Simulation summary

formula  symmetry  system  method  remark  result
GeSi<sub>5</sub>N<sub>8</sub>  #6  neutral v<sub>N</sub> center (site 8 of 8), 28-atom cell, from the pure elements  DFT (LDA)  -  E<sub>form</sub> 5.9 eV
Li<sub>3</sub>BiS<sub>3</sub>  #161  Pb<sub>Bi</sub> center, 12.5% Pb  DFT-PBEsol  -  cell length a 10.76 Å; lattice parameter c 7.981 Å; mean dopant–neighbour distance over the 3 closest atoms 2.625 Å; volume change per atom -0.031 %
Sn<sub>3</sub>GeSe<sub>8</sub>  #164  2D form, 1 layer  HSEsol  -  calculated direct band gap 1.115 eV
Pb<sub>3</sub>Si<sub>5</sub>  #160  (11-20) face, 10.7 Å film  DFT-PBE  -  surface energy per unit area 0.6 J/m^2
MgIn  #65  under -2% of biaxial strain in the (110) plane ({100} on the underlying cubic axes)  DFT-PBE  -  electronic DOS in a window of about ±0.4 eV centered on the Fermi energy 0.409 states/eV per atom
MgCdSn<sub>2</sub>O<sub>6</sub>  #146  neutral Li<sub>i</sub> center, 40-atom cell  DFT-PBE  -  maximum atomic displacement in the host lattice 0.293 Å
RuHfSr2O6(100)  I4/m, No. 87  11.4 Å film  DFT-PBE  -  work function Φ 4.2 eV
Al<sub>3</sub>InGa<sub>2</sub>N<sub>6</sub>  #1  neutral v<sub>Ga</sub> center (site 2 of 2), 36-atom cell  HSEsol  -  calculated max. energy gap near E<sub>F</sub> 1.355 eV; calculated energy of the lowest unoccupied state relative to the highest occupied state 0.365 eV; total magnetic moment per cell 3 μ_B; maximum atom-resolved spin moment 0.520 μ_B
In<sub>3</sub>P<sub>2</sub>As  #8  -  DFT-PBE  doubtful: the gap is so narrow that the bands may be crossed or inverted  calculated E<sub>gap</sub> 0.1 eV
rock-salt ZrN  Fm-3m  (110) surface, 6.4 Å film  DFT-PBE  -  electronic DOS in a window of about ±0.2 eV centered on the Fermi energy 0.459 states/eV per atom
NbTiO<sub>4</sub>  #119  -  SevenNet-0 (machine-learned potential)  -  atomic volume 13 A^3/atom
Zn2SSe  R3m  Bi substituting for Se, 1 in 7  DFT-PBEsol  -  cell length a 3.894 Å; lattice parameter c 19.36 Å; mean dopant–neighbour distance over the 4 closest atoms 2.598 Å; volume change per atom 2.292 %
TaWCo<sub>6</sub>  #187  Ni<sub>Co</sub> center (site 2 of 2), 16.7% Ni  DFT-PBE  doubtful  total magnetic moment per cell 1.803 μ_B
IrSbS  #31  (100) face, 9.6 Å film  DFT (LDA)  -  average nearest-neighbour interatomic distance 2.370 Å; z<sub>max</sub> − z<sub>min</sub> of the slab's atomic positions 7.858 Å; shortest nearest-neighbor distance 2.213 Å
InGa<sub>2</sub>BP<sub>4</sub>  #25  -  DFT-r2SCAN  -  cell length a 3.726 Å; length of lattice vector b 3.727 Å; lattice parameter c 11.01 Å
HfSiO4  Cmmm  (010) surface, 9.8 Å film  DFT-PBEsol  -  conduction band minimum below the vacuum level 5.8 eV